Simulation summary

CaZnSn (space group P63mc) was studied in DFT-r2SCAN, where its formation energy per atom equals -0.59 eV/atom.
6H-perovskite Ba3ErRu2O9 was studied in DFT-r2SCAN, where its formation energy per atom equals -2.54 eV/atom.
rhombohedral CeHBr (space group R-3m, #166) was studied in r2SCAN+rVV10, where its formation energy per atom equals -1.36 eV/atom.
triclinic KLi3GeO4 (space group P-1, #2) was studied in DFT-r2SCAN, where its formation energy per atom equals -2.10 eV/atom.
cubic Fr2CuAsI6 (space group Fm-3m, #225) was studied in r2SCAN+rVV10, where its formation energy per atom equals -0.81 eV/atom.
orthorhombic Zr3PdPt2In2Al (space group Amm2, #38) was studied in DFT-r2SCAN, where its formation energy per atom equals -0.93 eV/atom.
hexagonal MnZn2 (space group P6/mmm, #191) was studied in DFT-r2SCAN, where its formation energy per atom equals -0.11 eV/atom.
Within DFT-r2SCAN, tetragonal Sr5Zn4Ga (space group P4/mmm, #123) is found to have a formation energy per atom of -0.21 eV/atom.
Within DFT-r2SCAN, cubic SrCu3Zr4O12 (space group Im-3, #204) is found to have a formation energy per atom of -2.75 eV/atom.
Within DFT-r2SCAN, tetragonal Ta2CuAu (space group P4mm, #99) is found to have a formation energy per atom of -0.03 eV/atom.
Within DFT-r2SCAN, Hf4SnC2S (space group P-6m2) is found to have a formation energy per atom of -1.16 eV/atom.
YMgPdAu (space group F-43m) was studied in DFT-r2SCAN, where its formation energy per atom equals -0.79 eV/atom.